Computed values

## amorphous Hf31Al30Si21Y18 oxide
r2SCAN+rVV10 results
remark: a learned potential made the glass
Cahill-Pohl minimum thermal conductivity at 300 K: 0.99 W/(m K)
Cahill-Pohl minimum thermal conductivity at high temperature: 1.1 W/(m K)
longitudinal speed of sound: 5.26 km/s
transverse speed of sound: 2.78 km/s

## non-crystalline Lu$_{0.48}$Zr$_{0.45}$Ta$_{0.07}$O$_{x}$
r2SCAN+rVV10 results
remark: a learned potential made the glass
Cahill-Pohl minimum thermal conductivity at 300 K: 0.89 W/(m K)
Cahill-Pohl minimum thermal conductivity at high temperature: 0.98 W/(m K)
longitudinal speed of sound: 4.85 km/s
transverse speed of sound: 2.55 km/s

## non-crystalline La$_{0.5}$Hf$_{0.28}$Nb$_{0.22}$O$_{x}$
r2SCAN+rVV10 results
remark: a learned potential made the glass
Cahill-Pohl minimum thermal conductivity at 300 K: 0.77 W/(m K)
Cahill-Pohl minimum thermal conductivity at high temperature: 0.83 W/(m K)
longitudinal speed of sound: 4.48 km/s
transverse speed of sound: 2.25 km/s

## non-crystalline B$_{0.7}$N$_{0.3}$:H (30 at.% H, density 2.272 g/cm³)
r2SCAN+rVV10 results
remark: a learned potential made the glass
Cahill-Pohl minimum thermal conductivity at 300 K: 2.0 W/(m K)
Cahill-Pohl minimum thermal conductivity at high temperature: 4.2 W/(m K)
longitudinal speed of sound: 11.9 km/s
transverse speed of sound: 6.99 km/s

## non-crystalline Si-O-N (N/(N+O) = 0.75)
r2SCAN+rVV10 results
remark: a learned potential made the glass
Cahill-Pohl minimum thermal conductivity at 300 K: 1.5 W/(m K)
Cahill-Pohl minimum thermal conductivity at high temperature: 2.2 W/(m K)
longitudinal speed of sound: 9.27 km/s
transverse speed of sound: 5.42 km/s

## amorphous Sb19Ge12Te38Se31
r2SCAN+rVV10 results
remark: a learned potential made the glass; its conductivities tend to be high
Cahill-Pohl minimum thermal conductivity at 300 K: 0.24 W/(m K)
Cahill-Pohl minimum thermal conductivity at high temperature: 0.24 W/(m K)
longitudinal speed of sound: 2.13 km/s
transverse speed of sound: 1.15 km/s

## non-crystalline Si-Ca-O-N (cation ratio Si:Ca = 66:34, N/(N+O) = 0.59)
r2SCAN+rVV10 results
remark: a learned potential made the glass
Cahill-Pohl minimum thermal conductivity at 300 K: 1.3 W/(m K)
Cahill-Pohl minimum thermal conductivity at high temperature: 1.6 W/(m K)
longitudinal speed of sound: 7.35 km/s
transverse speed of sound: 4.07 km/s

## amorphous Sb18Te52Se30
r2SCAN+rVV10 results
remark: a learned potential made the glass; its conductivities tend to be high
Cahill-Pohl minimum thermal conductivity at 300 K: 0.24 W/(m K)
Cahill-Pohl minimum thermal conductivity at high temperature: 0.24 W/(m K)
longitudinal speed of sound: 2.20 km/s
transverse speed of sound: 1.16 km/s

## non-crystalline tin indium gallium oxide (Sn$_{0.6}$In$_{0.26}$Ga$_{0.14}$O$_{1.8}$)
r2SCAN+rVV10 results
remark: a learned potential made the glass
Cahill-Pohl minimum thermal conductivity at 300 K: 0.95 W/(m K)
Cahill-Pohl minimum thermal conductivity at high temperature: 1.1 W/(m K)
longitudinal speed of sound: 5.20 km/s
transverse speed of sound: 2.61 km/s

## non-crystalline Hf$_{0.65}$Al$_{0.35}$O$_{x}$
r2SCAN+rVV10 results
remark: a learned potential made the glass
Cahill-Pohl minimum thermal conductivity at 300 K: 1.0 W/(m K)
Cahill-Pohl minimum thermal conductivity at high temperature: 1.2 W/(m K)
longitudinal speed of sound: 5.14 km/s
transverse speed of sound: 2.81 km/s

## non-crystalline In$_{0.64}$Zn$_{0.21}$Ga$_{0.09}$Sn$_{0.06}$O$_{x}$
r2SCAN+rVV10 results
remark: a learned potential made the glass
Cahill-Pohl minimum thermal conductivity at 300 K: 0.92 W/(m K)
Cahill-Pohl minimum thermal conductivity at high temperature: 1.0 W/(m K)
longitudinal speed of sound: 5.10 km/s
transverse speed of sound: 2.56 km/s

## non-crystalline germanium-arsenic-tellurium (20 at.% Ge, 50 at.% As and 30 at.% Te)
r2SCAN+rVV10 results
remark: a learned potential made the glass; its conductivities tend to be high
Cahill-Pohl minimum thermal conductivity at 300 K: 0.33 W/(m K)
Cahill-Pohl minimum thermal conductivity at high temperature: 0.33 W/(m K)
longitudinal speed of sound: 2.65 km/s
transverse speed of sound: 1.48 km/s

## non-crystalline Al$_{0.46}$La$_{0.36}$Hf$_{0.18}$O$_{x}$
r2SCAN+rVV10 results
remark: a learned potential made the glass
Cahill-Pohl minimum thermal conductivity at 300 K: 0.92 W/(m K)
Cahill-Pohl minimum thermal conductivity at high temperature: 1.0 W/(m K)
longitudinal speed of sound: 5.12 km/s
transverse speed of sound: 2.71 km/s

## non-crystalline Si-Sr-O-N (cation ratio Si:Sr = 81:19, N/(N+O) = 0.56)
r2SCAN+rVV10 results
remark: a learned potential made the glass
Cahill-Pohl minimum thermal conductivity at 300 K: 1.2 W/(m K)
Cahill-Pohl minimum thermal conductivity at high temperature: 1.5 W/(m K)
longitudinal speed of sound: 6.95 km/s
transverse speed of sound: 4.03 km/s

## amorphous Si59Ba28Mg13 oxynitride with 43% N
r2SCAN+rVV10 results
remark: a learned potential made the glass
Cahill-Pohl minimum thermal conductivity at 300 K: 0.92 W/(m K)
Cahill-Pohl minimum thermal conductivity at high temperature: 1.0 W/(m K)
longitudinal speed of sound: 5.41 km/s
transverse speed of sound: 2.88 km/s

## non-crystalline C:H (47 at.% H, density 1.506 g/cm³)
r2SCAN+rVV10 results
remark: a learned potential made the glass
Cahill-Pohl minimum thermal conductivity at 300 K: 1.6 W/(m K)
Cahill-Pohl minimum thermal conductivity at high temperature: 2.0 W/(m K)
longitudinal speed of sound: 6.75 km/s
transverse speed of sound: 3.63 km/s